First-principles data

At the r2SCAN level, the phosphorus-vacancy pair (P$_\text{Si}$–Va$_\text{C}$) in 4H-silicon carbide (4H structure, net charge -1, at the C position with 4 Si atoms 1.89 Å away and the Si position with 4 C atoms 1.89 to 1.90 Å away) (remark: such values missed their lab check) shows an initial-state C 1s binding-energy shift from the perfect crystal (mean over 2 atoms 2.4 Å from the defect's centre, the lower in value of 2 sorts there) of 0.15 eV, an initial-state C 1s binding-energy shift from the perfect crystal (one atom 2.4 Å from the defect's centre, the higher in value of 2 sorts there) of 0.33 eV, an initial-state C 1s binding-energy shift from the perfect crystal (mean over 2 atoms 3.1 Å from the defect's centre, the lower in value of 2 sorts there) of -0.48 eV, an initial-state C 1s binding-energy shift from the perfect crystal (one atom 3.1 Å from the defect's centre, the higher in value of 2 sorts there) of -0.08 eV, an initial-state C 1s binding-energy shift from the perfect crystal (one atom 3.2 Å from the defect's centre) of -0.11 eV and an initial-state C 1s binding-energy shift from the perfect crystal (mean over 2 atoms 3.3 Å from the defect's centre) of -0.56 eV.
According to r2SCAN, the magnesium-hydrogen pair (Mg$_\text{C}$–H$_\text{i}$) in diamond (carbon) (q = -1) (remark: such values missed their lab check) has an initial-state C 1s binding-energy shift from the perfect crystal (one atom 2.6 Å from the defect's centre, the 2nd highest in value of 4 sorts there) of -0.68 eV, an initial-state C 1s binding-energy shift from the perfect crystal (mean over 2 atoms 2.6 Å from the defect's centre, the highest in value of 4 sorts there) of -0.48 eV, an initial-state C 1s binding-energy shift from the perfect crystal (mean over 2 atoms 2.7 Å from the defect's centre) of -1.06 eV, an initial-state C 1s binding-energy shift from the perfect crystal (one atom 2.9 Å from the defect's centre, the lower in value of 2 sorts there) of -0.72 eV, an initial-state C 1s binding-energy shift from the perfect crystal (mean over 2 atoms 2.9 Å from the defect's centre, the higher in value of 2 sorts there) of -0.28 eV and an initial-state C 1s binding-energy shift from the perfect crystal (one atom 3.0 Å from the defect's centre) of -0.25 eV.